First-principles data

Task: estimate the r2SCAN ΔSCF on r2SCAN+rVV10 geometries result for a surface Ti atom (bonded to 5 O, and to Cl of the adsorbate; 0.7 Å below the adsorbate-free surface's top heavy atom; one of 2 alike) beside intact adsorbed AlCl3 on clean (101)-oriented anatase-type TiO₂ surface (coverage 0.86 × 10¹⁴ cm⁻²) (remark: its lab check passed, but had no case like this; less sure for a transition metal in a compound).
Answer: Ti 2p3/2 BE shift from the substrate signal -0.05 eV, ΔBE_initial(Ti 2p3/2) vs. substrate peak -0.20 eV and screening component of the substrate-referenced titanium 2p3/2 binding-energy shift 0.15 eV

Q: What does RPBE ΔSCF on r2SCAN+rVV10 geometries give for a surface Ti atom (bonded to 5 N, and to I of the adsorbate; level with the adsorbate-free surface's top heavy atom) beside reacted HI (split into I (on Ti) and H (on Ti)) on pristine TiN (100) facet (coverage 0.86 × 10¹⁴ cm⁻²) (remark: its lab check passed, but had no case like this; other products may be lower)?
A: The Ti 2p3/2 BE shift from the substrate signal is 0.28 eV.